DFT results

compound; theory; remark; one-step activation enthalpy at 298 K [kJ/mol]
gas-phase reaction InH2(OEt) → InH + EtOH; r2SCAN-D4//PBE0-D3(BJ); not checked against measurements; 162.4
gas-phase reaction Li(OiPr) → Li(OH) + propene; r2SCAN-D4//PBE0-D3(BJ); not checked against measurements; 234.0